DFT results

* the reaction Ru(cymene)(tmm)* → Ru(cyclo[C(CH(CH3)2)CHCHC(CH2)CHCH])(tmm)* + H* on Ru(0001) precovered with 7.5 CO per nm², 1.59 nm² cell, cymene: p-cymene, tmm: trimethylenemethane: optB88-vdW//rev-vdW-DF2 (remark: the same calculation in rev-vdW-DF2 missed its lab check on clean surfaces' barriers; any barrier to entering the layer is left out) energy of the transition state relative to the gas-phase reactant -1.02 eV
* cubic diamond (C), nearest-neighbor B(C)–O(C) pair, charge -2, C1 symmetry, atom: the defect's O, with 1 C and 1 B as neighbours: r2SCAN single-atom (Einstein) wavenumber (stiffest axis, with all other atoms held) 948 cm-1, single-atom (Einstein) wavenumber (middle axis, with all other atoms held) 667 cm-1, single-atom (Einstein) wavenumber (softest axis, with all other atoms held) 418 cm-1
* Al3O3N in the amorphous state, one Ne atom, in the limiting constriction of one cell, whose centre lies 1.84 Å from the nearest atom of the undistorted network, shortest contact 2.04 Å for Ne···Al: PBE0-D3(BJ) on r²SCAN+rVV10 geometries (remark: not checked against measurements; a learned potential made the glass; bonds of the glass change; what the saddle joins is unconfirmed; the barrier is only a lower bound for its path) barrier to permeation (highest point of the easiest path through the glass, relative to the free gas) 3.03 eV, barrier to diffusion (highest point of the easiest path through the glass, relative to the lowest site) 2.26 eV
* slab model of the monoclinic ZrO2 (001) surface (P21/c, free-standing, 6 cation layers), p(2×1), clean surfaces, 1 Be on Zr sites plus 1 O vacancy per 54 Å², dopants one cation layer below the surface: one-shot HSE06 on r²SCAN+rVV10 orbitals and geometries (remark: the same calculation in r2SCAN+rVV10 missed its lab check; the doped film is only metastable with the dopants in the middle) segregation energy from the film's middle (negative if favorable) -0.723 eV per Be
* alpha-Al2O3 [R-3c, no. 167], Re(Al) center, μ_tot(q = 0) = 2 μB, μ_tot(q = -1) = 1 μB: HSE06 (remark: such barriers missed their lab check, and real ones can be far lower) classical capture barrier from the configuration-coordinate curves (electron capture at charge 0) 0.26 eV, Marcus capture barrier (electron capture at charge 0) 0.20 eV
* GaAs, Hf(Ga) center, neutral charge state, 1 unpaired electron, defect concentration 1 × 10²⁰ cm⁻³: r²SCAN + T-matrix and Boltzmann transport (remark: this method missed its lab check; leaves out scattering by the defect's spin or reorientation; the force constants are rough; sensitive to a small gap between the defect's levels) lattice thermal conductivity at 300 K (with only the defect's mass change) 27.3 W/(m K), lattice thermal conductivity at 300 K (with only the defect's force-constant change) 25.2 W/(m K)
* NbSi2 [P6_222, no. 180], B bound to the Nb vacancy: r²SCAN+rVV10 on rescaled r²SCAN geometries (remark: not checked against measurements) log10 of the vacancies per host atom needed to trap half of the B (100 °C) -9.1, log10 of the vacancies per host atom needed to trap half of the B (400 °C) -5.5, log10 of the vacancies per host atom needed to trap half of the B (800 °C) -3.8
* SrVO3(001)/Pca2_1-Hf0.5Zr0.5O2(001)/SrVO3(001) heterostructure in short circuit with SrO electrode termination at both interfaces, 8 cation planes thick, ordered alloy, cubic perovskite SrVO3 strained to fit the film, abrupt single-domain model, polarization counted from cubic fluorite: PBEsol on r²SCAN+rVV10 geometries (remark: the same calculation in HSE06 missed its lab check; the electrode is strained by up to 6.8%; sensitive to spin) electron barrier (interface that the polarization points away from) 1.31 eV, electron barrier (interface that the polarization points toward) 2.04 eV, hole barrier (interface that the polarization points away from) 2.74 eV, hole barrier (interface that the polarization points toward) 2.01 eV
* fluorinated monoclinic HfO2(001), with 7.6 bridging F per nm², surface O atom (bonded to 2 Hf, and to B of the adsorbate; 0.2 Å below the adsorbate-free surface's top heavy atom) beside intact adsorbed BF3, coverage 0.95 per nm²: r²SCAN ΔSCF on r²SCAN+rVV10 geometries (remark: its lab check passed, but had no case like this; one of several forms of this termination; the surface is metastable, as it has a lower form) core-level O 1s binding energy (from the vacuum level of the adsorbate-free surface, calibrated to one measured line) 537.49 eV, core-level O 1s binding-energy shift (relative to the substrate's own line) 1.06 eV, initial-state part of the O 1s shift (relative to the substrate's own line) 0.22 eV, final-state (screening) part of the O 1s shift (relative to the substrate's own line) 0.84 eV
* GaP, nearest-neighbor O(P)–V(Ga) pair, charge -1, spin 1/2, about C1 symmetry, nucleus: Ga with 4 P at 2.34 to 2.38 Å, 2.34 Å from the atom with the most spin: r²SCAN on HSE06 geometries net spin on the atom (in its Voronoi cell) 0.004 electrons
* TiSi [Pnma, no. 62], vanadium substitutional on Si: optB86b-vdW on r²SCAN geometries magnetic moment of V 0 μB
* Ga_Al near the Al2O3/GaN(0001) interface, amorphous Al2O3 on GaN(000-1) (N face), interface no. 2, 4.9 Å from the interface into the Al2O3, site with 5 O nearest neighbours: TASK (remark: one site in one model; shallow levels aren't counted) stable charge across the gap of GaN 0.00 e
* an As vacancy near the interface of Al2O3 on Ga-terminated GaAs(001), 7.6 Å into the GaAs from interface 1, the upper cation-terminated (001) face of GaAs against Al2O3, at a site bonded to 4 Ga: HSE06 (remark: one site in one model) net spin moment (charge state +2) 1 μB, shortest distance across the vacancy, Ga-Ga (charge state +2) 4.21 Å, largest Hirshfeld spin of one atom, on Ga (charge state +2) 0.27 μB
* α-cristobalite SiO2(101) with 4.9 single silanols per nm², band of the bend of CH bonded to two C and Hf (mixed with the C-C stretch of CH bonded to two C and Hf; the 3rd highest in wavenumber of 6 such; 2 modes per cell) at the reacting site before the step O-Hf(C5H5)(NMe2)(OH)* + H2O → O-Hf(C5H5)(OH)2* + HNMe2 (earlier: HfCp(NMe2)3 binds at O-H and loses NMe2 as HNMe2, then H2O replaces the grafted group's NMe2 with OH, releasing HNMe2), 1.6 nm² cell: PBEsol (remark: not checked against measurements) infrared intensity (per cell, field normal to the surface) 0.8 km/mol
* HF-mediated cleavage of the Si–N bond in the Si-rich SiN_x cluster Si(SiH3)3–NHSiH3 in aqueous solution, 3 additional explicit H₂O, etchant at 1 mol L⁻¹, associative reaction path: ωB97M-V/SMD//B3LYP-D4 (remark: this method missed its lab check; ωB97M-V's Si-N barriers are far below those from measured etch rates) gas-phase electronic part of the Gibbs energy barrier at 25 °C 1.0 kJ/mol, continuum solvation part of the Gibbs energy barrier at 25 °C -8.5 kJ/mol, zero-point part of the Gibbs energy barrier at 25 °C 11.6 kJ/mol, thermal enthalpy part of the Gibbs energy barrier at 25 °C 0.1 kJ/mol, entropic (-TΔS) part of the Gibbs energy barrier at 25 °C 52.6 kJ/mol
* clean tungsten (110) surface, ordered monolayer of the sulfonic acid C18H38O3S (R-SO3H → RSO3* + ½ H2, R = octadecyl): r²SCAN+rVV10 on rev-vdW-DF2 geometries (remark: not checked against measurements; a small difference, which magnifies errors) reaction energy per added molecule (on going from 3.54 to 4.04 per nm², negative if favourable) -4.4 eV, reaction energy per added molecule (on going from 4.04 to 4.72 per nm², negative if favourable) -5.0 eV